An unsupported (110) film with a thickness of 0.88 nm, made of Al$_{3}$Os$_{2}$ (I4/mmm, tetragonal) (4-layer slab at 300 K, current in the [1$\bar{1}$0] direction) was studied in PBEsol on rescaled r²SCAN geometries (remark: not checked against measurements), where its ballistic conductance per unit width equals 8.26 G₀/nm, its conductance per unit cross-section in the ballistic limit equals 0.729 ×10¹⁵ S/m², its specific ballistic conductance (G/A) divided by its bulk value equals 1.26 and its (σ/τ)/(σ/τ)_bulk at equal constant τ equals 0.673.

Within HSE06, Nb$_{\mathrm{Zr}}$-V$_{\mathrm{O}}$ in monoclinic ZrO$_{2}$ (charge +2, spin 1/2, on the O site with 3 Zr at a mean 2.09 Å, about C1 symmetry, nucleus: Zr with 7 O at 2.05 to 2.28 Å, 3.4 Å from the atom with the most spin) is found to have a Voronoi spin population of the atom of 0.006 electrons, an atomic s spin population ρ$_{s}$ (PAW sphere) of 0.002 electrons and an atomic d spin population ρ$_{d}$ (PAW sphere) of 0.004 electrons.

A Zn atom (bonded to 5 O at 1.95 to 2.36 Å) in amorphous In-Zn-O with In:Zn = 2:1 (quenched sample no. 5, free of defects) was studied in r2SCAN (remark: such values missed their lab check; a learned potential made the glass), where its ⁶⁷Zn NMR quadrupolar coupling parameter C_Q equals -15.9 MHz and its quadrupole asymmetry parameter η equals 0.67.

Within DD-r²SCAN, Mn$_{\mathrm{Si}}$ in 3C-SiC (N↑ − N↓ equivalent to 4 μB at q = -1 and 5 μB at q = -2) is found to have a generalized coordinate change ΔQ, charge states -1/-2 of 0.77 amu^½ Å and a maximum atomic displacement between charge states -1 and -2 of 0.07 Å.